Simulation summary

DD-PBE0 on HSE06 geometries predicts that the P–O complex (P(Si)–O(i)) in alpha-quartz silica (charge 0, spin 1/2, about C2 symmetry, nucleus: Si with 4 O at 1.61 to 1.62 Å, 3.26 Å from the atom with the most spin, mean of 2 alike) (remark: the isotropic part lacks core polarization) has an isotropic part of the ²⁹Si hyperfine tensor of -0.01 MHz and a ²⁹Si anisotropic HFCC A_aniso (A∥ = A_iso + 2A_aniso) of -0.38 MHz.
HSE06 hybrid DFT gives a Co-for-Si substitution (Co(Si)) in 4H-silicon carbide (4H polytype, charge 0, spin 1/2, on the hexagonal site of Si, about Cs symmetry, nucleus: Si with 4 C at 1.88 to 1.89 Å, 3.12 Å from the atom with the most spin, mean of 3 alike) (remark: may be spin-contaminated; the isotropic part lacks core polarization) an isotropic part of the ²⁹Si hyperfine tensor of -24.2 MHz and a ²⁹Si anisotropic HFCC A_aniso (A∥ = A_iso + 2A_aniso) of -1.67 MHz.
HSE06 hybrid DFT predicts that interstitial H in diamond cubic Si (Fd-3m) (charge 0, spin 1/2, about D3d symmetry, nucleus: Si with 4 Si at 2.35 to 2.36 Å, 4.15 Å from the atom with the most spin, mean of 6 alike) (remark: this charge is never the stable one; probably depends on the cell's size; the isotropic part lacks core polarization) has an isotropic part of the ²⁹Si hyperfine tensor of -6.57 MHz and a ²⁹Si anisotropic HFCC A_aniso (A∥ = A_iso + 2A_aniso) of -0.06 MHz.
r²SCAN on HSE06 geometries gives interstitial C in β-Si3N4 (P63/m) (charge -1, spin 1/2, about Cs symmetry, nucleus: Si with 3 N at 1.72 to 1.74 Å and 1 C at 1.85 Å, 2.52 Å from the atom with the most spin, mean of 2 alike) (remark: the isotropic part lacks core polarization) an isotropic part of the ²⁹Si hyperfine tensor of -103 MHz and a ²⁹Si anisotropic HFCC A_aniso (A∥ = A_iso + 2A_aniso) of -5.09 MHz.
DD-PBE0 on HSE06 geometries predicts that an O-on-N antisite (O(N)) in sinoite (disilicon dinitride oxide) (charge -2, spin 1/2, about C1 symmetry, nucleus: Si with 1 O at 1.64 Å and 3 N at 1.71 to 1.73 Å, 3.17 Å from the atom with the most spin) (remark: this charge is never the stable one; the isotropic part lacks core polarization) has an isotropic part of the ²⁹Si hyperfine tensor of -45.9 MHz and a ²⁹Si anisotropic HFCC A_aniso (A∥ = A_iso + 2A_aniso) of -2.56 MHz.
r²SCAN on HSE06 geometries predicts that C on Si's site next to a vacancy of Si in zinc-blende SiGe (F-43m) (an ordered alloy, charge -1, spin 1/2, about Cs symmetry, nucleus: Si with 4 Ge at 2.40 to 2.41 Å, 2.41 Å from the atom with the most spin, mean of 2 alike) (remark: the ground state is unsure; may be spin-contaminated; the isotropic part lacks core polarization) has an isotropic part of the ²⁹Si hyperfine tensor of -24.3 MHz and a ²⁹Si anisotropic HFCC A_aniso (A∥ = A_iso + 2A_aniso) of -5.80 MHz.